{"compound": "amorphous-phase Y2Si2O7", "system": "reaction Y-O + H2O → Y-OH + H-O of one molecule with one Y-O bond, at one 2.19 Å bond picked as typical, with the attacked Y bonded to 7 O, and the leaving O to 1 Si and 2 Y at angles of 108° and 141° to the bond, at the transition state", "method": "r²SCAN+rVV10", "remark": "a learned potential made the glass; other bonds change too; the attacked bond doesn't fully break", "partial charge of the attacked yttrium from Bader analysis [e]": 2.28, "QTAIM charge of the leaving O atom [e]": -1.52, "Bader charge on the O atom of the molecule [e]": -1.33, "atoms-in-molecules (AIM) net charge of the transferred hydrogen [e]": 0.66}